{"compound": "Hg3Se2Te", "space_group": "Imm2, no. 44", "method": "hybrid DFT (HSE06)", "calculated band gap [eV]": 0.00}
{"compound": "ordered Ga0.5Al0.5N", "space_group": "R-3m, no. 166", "method": "hybrid DFT (HSE06)", "calculated band gap [eV]": 3.75}
{"compound": "MgZnIn", "space_group": "P-62m, no. 189", "method": "DFT (r2SCAN)", "calculated band gap [eV]": 0.00}
{"compound": "LiMgH3", "space_group": "R3c, no. 161", "system": "applied [11-20]–[1-100] shear of +1.5%", "method": "hybrid DFT (HSE06)", "calculated band gap [eV]": 5.11}
{"compound": "Ga4PAs2Sb", "space_group": "R3m", "method": "r2SCAN+D4", "remark": "doubtful: the gap is so narrow that the bands may be crossed or inverted", "calculated band gap [eV]": 0.12}
{"compound": "Ta2RuNi", "space_group": "P4/mmm, no. 123", "method": "PBEsol+DMFT", "calculated band gap [eV]": 0.00}
{"compound": "KC2O2", "space_group": "C2/m, no. 12", "method": "HISS+SOC", "calculated band gap [eV]": 4.60}
{"compound": "InOF", "space_group": "P21/c", "method": "hybrid DFT (HSE06)", "remark": "doubtful", "calculated band gap [eV]": 2.78}